{"compound": "Ga2IrCr", "space_group": "Fm-3m", "method": "DFT-PBEsol", "elastic stiffness coefficient c12 [GPa]": 149.9, "elastic stiffness coefficient c44 [GPa]": 74.03, "largest local spin magnetic moment μ_spin [μB]": 2.799, "Poisson's ratio νH in the Hill approximation": 0.353, "polycrystalline longitudinal sound velocity [km s⁻¹]": 4.657, "speed of sound (shear waves, polycrystal) [km s⁻¹]": 2.220}
{"compound": "GaAgAu2Ba", "space_group": "I-4m2", "system": "neutral vacancy on the gallium sublattice, 25-atom supercell, referenced to the pure elements", "method": "r²SCAN+SOC", "remark": "doubtful: it includes the strain energy of another functional's geometry", "E_form [eV]": 0.84}
{"compound": "Sc3Ru2Cu", "space_group": "P4/mmm", "system": "Ni substituting for Ru, 12.5% Ni", "method": "DFT-r2SCAN", "DOS near EF (about ±0.4 eV) [states/eV per atom]": 0.519}
{"compound": "GaAu2BaGe (100)", "space_group": "P4/nmm", "system": "6.9 Å thick", "method": "DFT-HSE06", "DOS near EF (about ±0.2 eV) [states/eV per atom]": 0.513}